MoSi6W2 (space group C222, No. 21), under biaxial strain of +1% in the (001) plane by PBE => strain energy per atom 3.205 meV per atom, average of the two in-plane principal stresses (tension taken as positive) 3.806 GPa